Ba2SrV2O8 (R-3m) by HSE06 => computed bandgap energy 5.48 eV
SrCaI4 (P2/m), +2% biaxial strain in the (100) plane, other dimensions held by HISS+SOC => computed bandgap energy 4.84 eV
Pb2ZnS3 (Cmcm), on the lattice of Pb2CdS3 by LDA (remark: doubtful: the gap is so narrow that the bands may be crossed or inverted) => computed bandgap energy 0.09 eV
Ba2Y2Ag2SeS5 (Cm) by HSE06 => computed bandgap energy 1.96 eV
RaAgSF (P4/nmm) by HISS => computed bandgap energy 2.73 eV
Sr2CdO2ClBr (I4mm), using the Sr2ZnO2ClBr cell parameters by HSE06 => computed bandgap energy 1.93 eV
LaSi2NbO8 (I-4m2), using the YSi2NbO8 cell parameters by PBEsol => computed bandgap energy 2.38 eV
GaAlSe3 (Cc), using the GaAlS3 cell parameters by evGW0@PBEsol => computed bandgap energy 2.39 eV
MgCd2Te3 (Cmc21), -0.75% uniaxial strain parallel to [001] by HSE06 => computed bandgap energy 2.17 eV
YCu4Ga2 (I4/mmm) by WC => computed bandgap energy 0.00 eV
BaAuIn2Ge (I4mm) by rev-vdW-DF2 => computed bandgap energy 0.00 eV
In2AlGaS4 (C2) by LDA => computed bandgap energy 0.44 eV
Hg3Zn2Te5 (I-4m2), -2.4% uniaxial strain parallel to [001] by HSE06 => computed bandgap energy 0.71 eV
Zn4SiGeO8 (F-43m) by TASK => computed bandgap energy 3.65 eV
CsKHgO2 (I4mm), using the CsRbHgO2 cell parameters by B3LYP => computed bandgap energy 3.73 eV
Ti2RuAgAl2 (P-6m2) by HSE06 => computed bandgap energy 0.00 eV